First-principles data

According to Boltzmann transport with scattering in proportion to the density of states (r²SCAN's bands fitted to HSE06's, with spin-orbit coupling), KH (space group Fm-3m) (temperature: 600, bands: hse06, doping: 20) has an n-type Seebeck coefficient S (n = 10²⁰ cm⁻³, T = 600 K, scattering rate ∝ DOS) of -192 μV/K and a S (p = 10²⁰ cm⁻³, T = 600 K, τ⁻¹ ∝ DOS) of 425 μV/K.
According to scattering in proportion to the density of states in r²SCAN with spin-orbit coupling, kesterite-type Cu2ZnSiTe4 (temperature: 600, doping: 20) has an n-type Seebeck coefficient S (n = 10²⁰ cm⁻³, T = 600 K, scattering rate ∝ DOS) of -65 μV/K and a S (p = 10²⁰ cm⁻³, T = 600 K, τ⁻¹ ∝ DOS) of 99 μV/K.
At the Boltzmann transport with scattering in proportion to the density of states (r²SCAN's bands fitted to HSE06's, with spin-orbit coupling) level, NaLi3H4 (space group P4/mmm) (temperature: 600, bands: hse06, doping: 20) shows an n-type Seebeck coefficient S (n = 10²⁰ cm⁻³, T = 600 K, scattering rate ∝ DOS) of -180 μV/K and a S (p = 10²⁰ cm⁻³, T = 600 K, τ⁻¹ ∝ DOS) of 247 μV/K.
According to scattering in proportion to the density of states in r²SCAN with spin-orbit coupling, LiBeP (space group P4/nmm) (temperature: 600, doping: 20) has an n-type Seebeck coefficient S (n = 10²⁰ cm⁻³, T = 600 K, scattering rate ∝ DOS) of -120 μV/K and a S (p = 10²⁰ cm⁻³, T = 600 K, τ⁻¹ ∝ DOS) of 135 μV/K.